{"compound": "FeMo2Pt9", "space_group": "P4/mmm", "system": "constrained to the Cr2FePt9 lattice", "method": "DFT (PBEsol)", "remark": "doubtful", "magnetic moment [μB per atom]": 0.17}
{"compound": "CrGeO4", "space_group": "P-421m", "method": "PBEsol+SOC", "magnetic moment [μB per atom]": 0.33}
{"compound": "Co2AgNi5", "space_group": "P2", "system": "-0.75% biaxial strain in the (001) plane", "method": "WC", "magnetic moment [μB per atom]": 0.79}
{"compound": "Co4Ir2MoTa", "space_group": "Cmmm", "system": "-0.75% strain applied along the [001] axis", "method": "DFT (r2SCAN)", "magnetic moment [μB per atom]": 0.29}
{"compound": "Cr5Ir", "space_group": "P4/mmm", "system": "(001) plane strained biaxially by -1.5%", "method": "DFT (PBEsol)", "remark": "doubtful", "magnetic moment [μB per atom]": 0.06}
{"compound": "CrCuPt6", "space_group": "I4/mmm", "method": "DFT (PBEsol)", "magnetic moment [μB per atom]": 0.27}
{"compound": "Ti5VAlC3", "space_group": "R3m", "system": "-0.5% uniaxial strain along [0001]", "method": "DFT (r2SCAN)", "magnetic moment [μB per atom]": 0.10}
{"compound": "Co2Mo", "space_group": "I4_1/amd", "system": "constrained to the TaCo2 lattice", "method": "DFT (PBEsol)", "magnetic moment [μB per atom]": 0.22}
{"compound": "F6FeRb", "space_group": "R-3m", "system": "parallel magnetic moments", "method": "DFT (r2SCAN)", "magnetic moment [μB per atom]": 0.38}
{"compound": "Bi3CrNbO9", "space_group": "P2_1", "method": "DFT (r2SCAN)", "magnetic moment [μB per atom]": 0.14}
{"compound": "AlFe4U", "space_group": "F-43m", "method": "DFT (PBEsol)", "remark": "doubtful", "magnetic moment [μB per atom]": 0.72}
{"compound": "BaCaFeO6Sr", "space_group": "P4_2/mmc", "method": "HISS", "magnetic moment [μB per atom]": 0.40}